Simulation summary

crystal & symmetry & method & result & experiment \\
\hline
hexagonal InS & P6$_3$/mmc & Boltzmann equation in r2SCAN+rVV10 & relative coherence contribution to the lattice thermal conductivity at 300 K (BTE, r2SCAN) 0.35 %; ratio of maximum to minimum directional lattice thermal conductivity at 300 K from the Boltzmann transport equation with the r2SCAN functional 7.11; κ$_{lat}$ along the lowest-conductivity axis (T = 300 K, BTE, r²SCAN) 2.20 W/mK; mean relative phonon linewidth at 300 K (BTE, r2SCAN) 0.68 %; average κ$_L$ at 300 K (BTE, r2SCAN) 11.16 W/mK & - \\
hexagonal InAlO$_3$ & P6$_3$/mmc & Boltzmann equation in r2SCAN & relative coherence contribution to the lattice thermal conductivity at 300 K (BTE, r2SCAN) 0.96 %; ratio of maximum to minimum directional lattice thermal conductivity at 300 K from the Boltzmann transport equation with the r2SCAN functional 1.15; κ$_{lat}$ along the lowest-conductivity axis (T = 300 K, BTE, r²SCAN) 26.32 W/mK; mean relative phonon linewidth at 300 K (BTE, r2SCAN) 1.04 %; r²SCAN-calculated mean κ$_{ph}$ at 300 K 28.9 W/mK & - \\
CuGaTeS & Cc & Boltzmann equation in r2SCAN & relative coherence contribution to the lattice thermal conductivity at 300 K (BTE, r2SCAN) 0.96 %; ratio of maximum to minimum directional lattice thermal conductivity at 300 K from the Boltzmann transport equation with the r2SCAN functional 1.27; κ$_{lat}$ along the lowest-conductivity axis (T = 300 K, BTE, r²SCAN) 7.06 W/mK; mean relative phonon linewidth at 300 K (BTE, r2SCAN) 1.85 %; r²SCAN-calculated mean κ$_{ph}$ at 300 K 8 W/mK & - \\
cubic Ce$_3$Pt$_3$Sb$_4$ & I$\bar{4}$3d & Boltzmann equation in r2SCAN+rVV10 & relative coherence contribution to the lattice thermal conductivity at 300 K (BTE, r2SCAN) 6.99 %; ratio of maximum to minimum directional lattice thermal conductivity at 300 K from the Boltzmann transport equation with the r2SCAN functional 1.00; κ$_{lat}$ along the lowest-conductivity axis (T = 300 K, BTE, r²SCAN) 2.51 W/mK; mean relative phonon linewidth at 300 K (BTE, r2SCAN) 1.07 %; average κ$_L$ at 300 K (BTE, r2SCAN) 2.51 W/mK & - \\
ZnGaPS & R3m & Boltzmann equation in r2SCAN & relative coherence contribution to the lattice thermal conductivity at 300 K (BTE, r2SCAN) 0.00 %; ratio of maximum to minimum directional lattice thermal conductivity at 300 K from the Boltzmann transport equation with the r2SCAN functional 1.09; κ$_{lat}$ along the lowest-conductivity axis (T = 300 K, BTE, r²SCAN) 30.35 W/mK; mean relative phonon linewidth at 300 K (BTE, r2SCAN) 1.20 %; r²SCAN-calculated mean κ$_{ph}$ at 300 K 31.2 W/mK & - \\
orthorhombic BaCaMgP$_2$ & Cmc2$_1$ & Boltzmann equation in r2SCAN+rVV10 & relative coherence contribution to the lattice thermal conductivity at 300 K (BTE, r2SCAN) 5.23 %; ratio of maximum to minimum directional lattice thermal conductivity at 300 K from the Boltzmann transport equation with the r2SCAN functional 1.84; κ$_{lat}$ along the lowest-conductivity axis (T = 300 K, BTE, r²SCAN) 1.84 W/mK; mean relative phonon linewidth at 300 K (BTE, r2SCAN) 1.64 %; mean phonon thermal conductivity κ$_{ph}$ at 300 K calculated using r2SCAN with van der Waals corrections 2.64 W/mK & - \\
trigonal MgZnO$_2$ & P3m1 & Boltzmann equation in r2SCAN & relative coherence contribution to the lattice thermal conductivity at 300 K (BTE, r2SCAN) 0.00 %; lattice thermal conductivity anisotropy κ$_{max}$/κ$_{min}$ at 300 K (r2SCAN) 1.42; κ$_{lat}$ along the lowest-conductivity axis (T = 300 K, r²SCAN) 36.08 W/mK; r2SCAN average phonon linewidth-to-frequency ratio at 300 K 0.9 %; average κ$_L$ at 300 K (BTE, r2SCAN) 46.24 W/mK & - \\
Ba2ZnN2 & I4/mmm & Boltzmann equation in r2SCAN & relative coherence contribution to the lattice thermal conductivity at 300 K (BTE, r2SCAN) 6.52 %; ratio of maximum to minimum directional lattice thermal conductivity at 300 K from the Boltzmann transport equation with the r2SCAN functional 1.24; κ$_{lat}$ along the lowest-conductivity axis (T = 300 K, BTE, r²SCAN) 2.63 W/mK; mean relative phonon linewidth at 300 K (BTE, r2SCAN) 4.34 %; r²SCAN-calculated mean κ$_{ph}$ at 300 K 2.8 W/mK & - \\
tetragonal GeSiO$_4$ & I$\bar{4}$ & Boltzmann equation in r2SCAN & relative coherence contribution to the lattice thermal conductivity at 300 K (BTE, r2SCAN) 2.00 %; ratio of maximum to minimum directional lattice thermal conductivity at 300 K from the Boltzmann transport equation with the r2SCAN functional 1.50; κ$_{lat}$ along the lowest-conductivity axis (T = 300 K, BTE, r²SCAN) 8.98 W/mK; mean relative phonon linewidth at 300 K (BTE, r2SCAN) 1.70 %; average κ$_L$ at 300 K (BTE, r2SCAN) 12.00 W/mK; r2SCAN orientationally averaged lattice thermal conductivity κ$_{lat}$ for 20 nm grains at 300 K 5.62 W/mK & - \\
orthorhombic SnWO$_4$ & Pnna & Boltzmann equation in r2SCAN & relative coherence contribution to the lattice thermal conductivity at 300 K (BTE, r2SCAN) 33.33 %; ratio of maximum to minimum directional lattice thermal conductivity at 300 K from the Boltzmann transport equation with the r2SCAN functional 1.17; κ$_{lat}$ along the lowest-conductivity axis (T = 300 K, r²SCAN) 1.62 W/mK; mean relative phonon linewidth at 300 K (BTE, r2SCAN) 6.81 %; average κ$_L$ at 300 K (BTE, r2SCAN) 1.72 W/mK & - \\
trigonal Y$_2$O$_2$Se & P$\bar{3}$m1 & Boltzmann equation in r2SCAN & relative coherence contribution to the lattice thermal conductivity at 300 K (BTE, r2SCAN) 0.81 %; ratio of maximum to minimum directional lattice thermal conductivity at 300 K from the Boltzmann transport equation with the r2SCAN functional 1.16; κ$_{lat}$ along the lowest-conductivity axis (T = 300 K, BTE, r²SCAN) 13.57 W/mK; r2SCAN average phonon linewidth-to-frequency ratio at 300 K 1.1 %; r²SCAN-calculated mean κ$_{ph}$ at 300 K 15.02 W/mK & - \\
CuAlTe2 & I-42d & Boltzmann equation in r2SCAN & relative coherence contribution to the lattice thermal conductivity at 300 K (BTE, r2SCAN) 1.00 %; lattice thermal conductivity anisotropy κ$_{max}$/κ$_{min}$ at 300 K (r2SCAN) 1.01; κ$_{lat}$ along the lowest-conductivity axis (T = 300 K, r²SCAN) 9.78 W/mK; r2SCAN average phonon linewidth-to-frequency ratio at 300 K 1.1 %; average κ$_L$ at 300 K (BTE, r2SCAN) 9.86 W/mK & thermal conductivity 0.0325 W/(cm K), or 3.25 W/(m K) (chalcopyrite) \\
orthorhombic MgSnAsP & I2$_1$2$_1$2$_1$ & Boltzmann equation in r2SCAN & relative coherence contribution to the lattice thermal conductivity at 300 K (BTE, r2SCAN) 0.58 %; ratio of maximum to minimum directional lattice thermal conductivity at 300 K from the Boltzmann transport equation with the r2SCAN functional 1.08; κ$_{lat}$ along the lowest-conductivity axis (T = 300 K, BTE, r²SCAN) 12.81 W/mK; mean relative phonon linewidth at 300 K (BTE, r2SCAN) 0.79 %; r²SCAN-calculated mean κ$_{ph}$ at 300 K 13.36 W/mK & - \\
chalcopyrite LiGaTe$_2$ & - & Boltzmann equation in r2SCAN+rVV10 & relative coherence contribution to the lattice thermal conductivity at 300 K (BTE, r2SCAN) 1.39 %; ratio of maximum to minimum directional lattice thermal conductivity at 300 K from the Boltzmann transport equation with the r2SCAN functional 1.36; κ$_{lat}$ along the lowest-conductivity axis (T = 300 K, BTE, r²SCAN) 5.33 W/mK; mean relative phonon linewidth at 300 K (BTE, r2SCAN) 1.01 %; mean phonon thermal conductivity κ$_{ph}$ at 300 K calculated using r2SCAN with van der Waals corrections 5.97 W/mK & - \\
ZnBeTe2 & P-4m2 & Boltzmann equation in r2SCAN & relative coherence contribution to the lattice thermal conductivity at 300 K (BTE, r2SCAN) 0.20 %; lattice thermal conductivity anisotropy κ$_{max}$/κ$_{min}$ at 300 K (r2SCAN) 1.2; κ$_{lat}$ along the lowest-conductivity axis (T = 300 K, r²SCAN) 17.65 W/mK; r2SCAN average phonon linewidth-to-frequency ratio at 300 K 0.5 %; average κ$_L$ at 300 K (BTE, r2SCAN) 20.05 W/mK & - \\
monoclinic Mg$_2$Sn$_2$AsP$_3$ & C2 & Boltzmann equation in r2SCAN+rVV10 & relative coherence contribution to the lattice thermal conductivity at 300 K (BTE, r2SCAN) 1.00 %; ratio of maximum to minimum directional lattice thermal conductivity at 300 K from the Boltzmann transport equation with the r2SCAN functional 1.26; κ$_{lat}$ along the lowest-conductivity axis (T = 300 K, BTE, r²SCAN) 12.76 W/mK; mean relative phonon linewidth at 300 K (BTE, r2SCAN) 0.80 %; mean phonon thermal conductivity κ$_{ph}$ at 300 K calculated using r2SCAN with van der Waals corrections 14.2 W/mK & - \\
Ag2BeSiTe4 & I-4 & Boltzmann equation in r2SCAN & relative coherence contribution to the lattice thermal conductivity at 300 K (BTE, r2SCAN) 6.00 %; ratio of maximum to minimum directional lattice thermal conductivity at 300 K from the Boltzmann transport equation with the r2SCAN functional 1.19; κ$_{lat}$ along the lowest-conductivity axis (T = 300 K, BTE, r²SCAN) 1.39 W/mK; r2SCAN average phonon linewidth-to-frequency ratio at 300 K 2.7 %; average κ$_L$ at 300 K (BTE, r2SCAN) 1.57 W/mK & - \\
tetragonal AgIn$_2$AsTe$_2$ & I$\bar{4}$m2 & Boltzmann equation in r2SCAN+rVV10 & relative coherence contribution to the lattice thermal conductivity at 300 K (BTE, r2SCAN) 4.21 %; ratio of maximum to minimum directional lattice thermal conductivity at 300 K from the Boltzmann transport equation with the r2SCAN functional 1.80; κ$_{lat}$ along the lowest-conductivity axis (T = 300 K, BTE, r²SCAN) 1.28 W/mK; mean relative phonon linewidth at 300 K (BTE, r2SCAN) 4.75 %; average κ$_L$ at 300 K (BTE, r2SCAN) 1.97 W/mK & - \\
Cd4ZnSe5 & R3m & Boltzmann equation in r2SCAN & relative coherence contribution to the lattice thermal conductivity at 300 K (BTE, r2SCAN) 2.85 %; ratio of maximum to minimum directional lattice thermal conductivity at 300 K from the Boltzmann transport equation with the r2SCAN functional 1.00; κ$_{lat}$ along the lowest-conductivity axis (T = 300 K, BTE, r²SCAN) 4.41 W/mK; mean relative phonon linewidth at 300 K (BTE, r2SCAN) 2.54 %; r²SCAN-calculated mean κ$_{ph}$ at 300 K 4.41 W/mK & - \\
rhombohedral CdInSbTe & R3m & Boltzmann equation in r2SCAN+rVV10 & relative coherence contribution to the lattice thermal conductivity at 300 K (BTE, r2SCAN) 1.05 %; ratio of maximum to minimum directional lattice thermal conductivity at 300 K from the Boltzmann transport equation with the r2SCAN functional 1.05; κ$_{lat}$ along the lowest-conductivity axis (T = 300 K, BTE, r²SCAN) 5.23 W/mK; mean relative phonon linewidth at 300 K (BTE, r2SCAN) 1.88 %; average κ$_L$ at 300 K (BTE, r2SCAN) 5.39 W/mK & - \\
rhombohedral Ba$_3$(AsO$_4$)$_2$ & R$\bar{3}$m & Boltzmann equation in r2SCAN & relative coherence contribution to the lattice thermal conductivity at 300 K (BTE, r2SCAN) 18.94 %; ratio of maximum to minimum directional lattice thermal conductivity at 300 K from the Boltzmann transport equation with the r2SCAN functional 1.22; κ$_{lat}$ along the lowest-conductivity axis (T = 300 K, r²SCAN) 1.34 W/mK; mean relative phonon linewidth at 300 K (BTE, r2SCAN) 4.46 %; average κ$_L$ at 300 K (BTE, r2SCAN) 1.44 W/mK & - \\
Te4O9 & R-3 & Boltzmann equation in r2SCAN+rVV10 & relative coherence contribution to the lattice thermal conductivity at 300 K (BTE, r2SCAN) 12.00 %; lattice thermal conductivity anisotropy κ$_{max}$/κ$_{min}$ at 300 K (dispersion-corrected r2SCAN) 2.79; κ$_{lat}$ along the lowest-conductivity axis (T = 300 K, BTE, r²SCAN) 1.30 W/mK; mean phonon Γ/ω (r2SCAN+vdW, 300 K) 2.0 %; average κ$_L$ at 300 K (BTE, r2SCAN) 2.84 W/mK & - \\
monoclinic Cu$_2$In$_2$TeS$_3$ & C2 & Boltzmann equation in r2SCAN & relative coherence contribution to the lattice thermal conductivity at 300 K (BTE, r2SCAN) 1.44 %; ratio of maximum to minimum directional lattice thermal conductivity at 300 K from the Boltzmann transport equation with the r2SCAN functional 1.08; κ$_{lat}$ along the lowest-conductivity axis (T = 300 K, BTE, r²SCAN) 6.25 W/mK; mean relative phonon linewidth at 300 K (BTE, r2SCAN) 2.50 %; r²SCAN-calculated mean κ$_{ph}$ at 300 K 6.52 W/mK & - \\
orthorhombic LiBa$_2$AlSi$_2$ & Ibam & Boltzmann equation in r2SCAN+rVV10 & relative coherence contribution to the lattice thermal conductivity at 300 K (BTE, r2SCAN) 2.00 %; mean relative phonon linewidth at 300 K (BTE, r2SCAN) 1.70 % & - \\
orthorhombic K$_3$PS$_4$ & Pnma & Boltzmann equation in r2SCAN & relative coherence contribution to the lattice thermal conductivity at 300 K (BTE, r2SCAN) 46.56 %; ratio of maximum to minimum directional lattice thermal conductivity at 300 K from the Boltzmann transport equation with the r2SCAN functional 1.49; κ$_{lat}$ along the lowest-conductivity axis (T = 300 K, BTE, r²SCAN) 0.40 W/mK; mean relative phonon linewidth at 300 K (BTE, r2SCAN) 5.98 %; r²SCAN-calculated mean κ$_{ph}$ at 300 K 0.499 W/mK & - \\
rhombohedral Mg$_3$TeO$_6$ & R$\bar{3}$ & Boltzmann equation in r2SCAN & relative coherence contribution to the lattice thermal conductivity at 300 K (BTE, r2SCAN) 7.20 %; ratio of maximum to minimum directional lattice thermal conductivity at 300 K from the Boltzmann transport equation with the r2SCAN functional 1.00; κ$_{lat}$ along the lowest-conductivity axis (T = 300 K, r²SCAN) 8.40 W/mK; mean relative phonon linewidth at 300 K (BTE, r2SCAN) 1.64 %; average κ$_L$ at 300 K (BTE, r2SCAN) 8.40 W/mK & - \\
tetragonal GaGe$_2$As & I$\bar{4}$2d & Boltzmann equation in r2SCAN+rVV10 & relative coherence contribution to the lattice thermal conductivity at 300 K (BTE, r2SCAN) 1.10 %; ratio of maximum to minimum directional lattice thermal conductivity at 300 K from the Boltzmann transport equation with the r2SCAN functional 1.12; κ$_{lat}$ along the lowest-conductivity axis (T = 300 K, BTE, r²SCAN) 24.94 W/mK; mean relative phonon linewidth at 300 K (BTE, r2SCAN) 0.60 %; mean phonon thermal conductivity κ$_{ph}$ at 300 K calculated using r2SCAN with van der Waals corrections 27.0 W/mK & - \\
BeHgSn2As4 & I-42m & Boltzmann equation in r2SCAN+rVV10 & relative coherence contribution to the lattice thermal conductivity at 300 K (BTE, r2SCAN) 1.10 %; lattice thermal conductivity anisotropy κ$_{max}$/κ$_{min}$ at 300 K (dispersion-corrected r2SCAN) 1.43; lowest directional κ$_L$ at 300 K (r2SCAN+vdW) 4.68 W/mK; mean phonon Γ/ω (r2SCAN+vdW, 300 K) 1.1 %; average κ$_L$ at 300 K (BTE, r2SCAN) 6.04 W/mK & - \\
B2S2O9 & C2 & Boltzmann equation in r2SCAN+rVV10 & relative coherence contribution to the lattice thermal conductivity at 300 K (BTE, r2SCAN) 2.14 %; ratio of maximum to minimum directional lattice thermal conductivity at 300 K from the Boltzmann transport equation with the r2SCAN functional 6.05; κ$_{lat}$ along the lowest-conductivity axis (T = 300 K, BTE, r²SCAN) 2.78 W/mK; mean relative phonon linewidth at 300 K (BTE, r2SCAN) 0.89 %; mean phonon thermal conductivity κ$_{ph}$ at 300 K calculated using r2SCAN with van der Waals corrections 12.11 W/mK & - \\
zinc-blende MgS & - & Boltzmann equation in r2SCAN+rVV10 & relative coherence contribution to the lattice thermal conductivity at 300 K (BTE, r2SCAN) 0.00 %; ratio of maximum to minimum directional lattice thermal conductivity at 300 K from the Boltzmann transport equation with the r2SCAN functional 1.00; κ$_{lat}$ along the lowest-conductivity axis (T = 300 K, BTE, r²SCAN) 41.91 W/mK; mean relative phonon linewidth at 300 K (BTE, r2SCAN) 0.70 %; mean phonon thermal conductivity κ$_{ph}$ at 300 K calculated using r2SCAN with van der Waals corrections 41.91 W/mK & - \\
monoclinic Ba$_3$Si$_2$As$_4$ & C2/c & Boltzmann equation in r2SCAN & relative coherence contribution to the lattice thermal conductivity at 300 K (BTE, r2SCAN) 13.00 %; ratio of maximum to minimum directional lattice thermal conductivity at 300 K from the Boltzmann transport equation with the r2SCAN functional 1.46; κ$_{lat}$ along the lowest-conductivity axis (T = 300 K, BTE, r²SCAN) 0.97 W/mK; mean relative phonon linewidth at 300 K (BTE, r2SCAN) 2.10 %; r²SCAN-calculated mean κ$_{ph}$ at 300 K 1.1 W/mK & - \\
zinc-blende MgSe & F$\bar{4}$3m & Boltzmann equation in r2SCAN+rVV10 & relative coherence contribution to the lattice thermal conductivity at 300 K (BTE, r2SCAN) 0.69 %; ratio of maximum to minimum directional lattice thermal conductivity at 300 K from the Boltzmann transport equation with the r2SCAN functional 1.00; κ$_{lat}$ along the lowest-conductivity axis (T = 300 K, BTE, r²SCAN) 25.40 W/mK; mean relative phonon linewidth at 300 K (BTE, r2SCAN) 0.69 %; mean phonon thermal conductivity κ$_{ph}$ at 300 K calculated using r2SCAN with van der Waals corrections 25.4 W/mK & - \\